At the r2SCAN meta-GGA level, TaOBr₃ [I4/mmm, no. 139] shows a static relative permittivity of 7.0.